YPd2Al in R-3m | r2SCAN | volume-specific absorption cross-section σ_abs/V of a small sphere in H₂O (400–700 nm) 30 μm²/μm³ | volume-specific absorption cross-section σ_abs/V of a small sphere in H₂O (700–1350 nm) 4.5 μm²/μm³
Y6AuS5 in C2/m | r2SCAN | volume-specific absorption cross-section σ_abs/V of a small sphere in H₂O (400–700 nm) 41 μm²/μm³ | volume-specific absorption cross-section σ_abs/V of a small sphere in H₂O (700–1350 nm) 5.7 μm²/μm³
Ba2Au3In6 in P-62m | r2SCAN | volume-specific absorption cross-section σ_abs/V of a small sphere in H₂O (400–700 nm) 18 μm²/μm³ | volume-specific absorption cross-section σ_abs/V of a small sphere in H₂O (700–1350 nm) 5.2 μm²/μm³
PdPtAl3 in P3m1 | r2SCAN | volume-specific absorption cross-section σ_abs/V of a small sphere in H₂O (400–700 nm) 18 μm²/μm³ | volume-specific absorption cross-section σ_abs/V of a small sphere in H₂O (700–1350 nm) 8.9 μm²/μm³
Eu2GaO3F in P4/nmm | r2SCAN | volume-specific absorption cross-section σ_abs/V of a small sphere in H₂O (400–700 nm) 8.7 μm²/μm³ | volume-specific absorption cross-section σ_abs/V of a small sphere in H₂O (700–1350 nm) 2.1 μm²/μm³
Ag2AuAsTe4 in P2/m | r2SCAN+rVV10 | volume-specific absorption cross-section σ_abs/V of a small sphere in H₂O (400–700 nm) 12 μm²/μm³ | volume-specific absorption cross-section σ_abs/V of a small sphere in H₂O (700–1350 nm) 2.6 μm²/μm³
CuAg4Zn5 in P4/mmm | r2SCAN | volume-specific absorption cross-section σ_abs/V of a small sphere in H₂O (400–700 nm) 22 μm²/μm³ | volume-specific absorption cross-section σ_abs/V of a small sphere in H₂O (700–1350 nm) 0.68 μm²/μm³
Ca3MgCu in P21/m | r2SCAN | volume-specific absorption cross-section σ_abs/V of a small sphere in H₂O (400–700 nm) 62 μm²/μm³ | volume-specific absorption cross-section σ_abs/V of a small sphere in H₂O (700–1350 nm) 3.9 μm²/μm³